| formula | symmetry | case | functional | remark | result |
|---|---|---|---|---|---|
| AgAuPdSc | I-4m2 | (100) facet, 4.0 Å film | HSE06 hybrid DFT | doubtful | density of states within about 0.2 eV of the Fermi level 0.412 states/eV per atom |
| Ti2Se3 | R-3c | (11-20) facet, 12.5 Å film | r2SCAN+D3(BJ)-ATM | - | work function 4.83 eV |
| V | - | (0001) surface slab, about 11 Å thick, with Mn for the outermost V | BEEF-vdW | - | computed band gap 0.00 eV |
| In2AuBaGe | I4mm | neutral indium antisite on the gold site, 25-atom cell | r2SCAN meta-GGA | - | mean outward shift of the defect site's first shell of neighbours 0.113 Å; largest shift of a host atom 0.115 Å |
| SnZnCu4 | F-43m | substitutional cadmium impurity at the tin site, 1 in 4 | HSE06 hybrid DFT | doubtful | substitution energy 0.44 eV |
| Ru2BaAsP | I4mm | substitutional lead impurity at the arsenic site, 1 in 5 | vdW-DF3-opt1 | - | density of states within about 0.4 eV of the Fermi level 0.417 states/eV per atom |
| Ba2Cd2SeS3O16 | P1 | - | HSE06 hybrid DFT | doubtful: it includes the strain energy of another functional's geometry | energy of mixing from BaCdS2O8 and BaCdSe2O8 in the R-3 structure 2.102 meV/atom |
| ScZr5Rh6 | Cmmm | (010) surface, 20.7 Å film | HSEsol | - | work function 4.02 eV |
| TiSiGe | Fdd2 | - | GGA-PBEsol | - | density of states within about 0.4 eV of the Fermi level 0.360 states/eV per atom; energy of mixing from TiSi2 and TiGe2 in the Fddd structure 22.66 meV/atom |
| In2IrO6 | Pnnm | - | GGA-PBEsol | - | volume 13.2 Å³ per atom |
| CoFe4 | Fmmm | (010) facet, 4.0 Å film | SevenNet-l3i5 (machine-learned potential) | - | surface energy 1.39 J/m² |
| Ga3InSe4Te2 | Cm | substitutional sulfur impurity at the tellurium site (next to 3 Ga), 25% S | r2SCAN meta-GGA | - | computed widest gap near the Fermi level 0.981 eV; computed gap between filled and empty levels 0.981 eV |
| GaCuPt2 | I4/mmm | (100) facet, 7.9 Å film | MS-PBEl | - | work function 4.88 eV |
| Pd3FeTi4 | P4/mmm | (110) facet, 8.0 Å film | HSE12s | doubtful: it includes the strain energy of another functional's geometry | surface energy 1.99 J/m² |
| WCs2OBr2Cl3 | Fmm2 | - | r2SCAN meta-GGA | - | energy of mixing from Cs2WOBr5 and Cs2WOCl5 in the I4mm structure 0.978 meV/atom |
| Ti2WTa3C6 | P-1 | neutral titanium-site vacancy, 24-atom cell, from the pure elements | r2SCAN meta-GGA | - | formation energy 5.72 eV |
| AuNi3Sn3 | Cm | - | r2SCAN meta-GGA | - | formation energy -0.12 eV per atom |
| Zn4SiGe3O12 | R3 | - | HSE06 hybrid DFT | - | volume 9.2 Å³ per atom |
| GaFe3Si2 | P6/mmm | - | GGA-PBEsol | - | density of states within about 0.4 eV of the Fermi level 0.629 states/eV per atom; spin polarisation near the Fermi level -55.55 %; largest spin moment on one atom 1.412 μB; magnetocrystalline anisotropy (positive for an easy axis) 0.112 meV/atom; magnetocrystalline anisotropy per volume (positive for an easy axis) 1.372 MJ/m³; orbital moment of the most magnetic element 0.050 μB |
| InZr3Hf3 | P63/m | neutral hafnium antisite on the indium site, 28-atom cell, from the pure elements | GGA-PBEsol | - | formation energy 0.49 eV |
| MgCaS2O8 | P-3m1 | substitutional gold impurity at the magnesium site, 1 in 6 | GGA-PBEsol | - | substitution energy 8.57 eV |
| CrN | I4/mmm | substitutional titanium impurity at the chromium site, 1 in 16 | HSE06 hybrid DFT | doubtful: the moment doesn't fit the electron count, so bands are partly filled on this k-mesh | computed widest gap near the Fermi level 1.070 eV; computed gap between filled and empty levels 0.000 eV; net spin moment of the cell 3.25 μB; largest spin moment on one atom 2.846 μB |
| AgAu8Pd2 | C2/m | - | PET-MAD-S 1.6 (machine-learned potential) | - | formation energy -0.06 eV per atom |
| Cu2WTi3 | P4/mmm | - | HSE06 hybrid DFT | - | formation energy 0.03 eV per atom |